HSE predicts that ZnCu2GeS3Te (Cm) ([001]–[010] shear strain: +1.5%) has a theoretical direct band gap of 1.214 eV, an E_strained − E_unstrained of 0.535 meV atom⁻¹ and a shear stress τ of 0.551 GPa.
r²SCAN predicts that GaMgTlI2Br4 (C2) has a directionally averaged hole effective mass (harmonic mean) of 0.824 mₑ.
PET-OMAD-S (machine-learned potential) gives GaTaZr (Imma) a cell volume per atom of 18.4 Å^3/atom.
GGA-PBEsol predicts that PbHgSeTe (Cm) has a Hill shear modulus of 9.82 GPa, an E_VRH of 27.14 GPa, an ω_max(Γ) of the simulation cell of 188.5 cm^-1, an isotropic Poisson ratio (VRH) of 0.382, an aggregate compressional wave velocity VP of 2.539 km s⁻¹ and an aggregate shear-wave velocity VS of 1.109 km s⁻¹.
HSE gives gamma-TiAl (P4/mmm) (-3% uniaxial strain along [001]) an average DOS within approximately ±0.2 eV of the Fermi level of 0.574 states/eV per atom, a mean carrier speed at the Fermi energy of 5.364 10⁵ m/s, an E_strained − E_unstrained of 7.208 meV atom⁻¹ and a uniaxial stress (tension positive) of -3.900 GPa.
SevenNet-0 (machine-learned potential) predicts that InCuNi2 (P4/mmm) has a bulk modulus B0 of 146 GPa.
GW (G0W0 from r²SCAN) gives KBrF2 (P63/mmc) a theoretical VBM–CBM gap of 7.04 eV.
HSE predicts that NbPt2 (Immm) has an average DOS within approximately ±0.4 eV of the Fermi level of 0.449 states/eV per atom.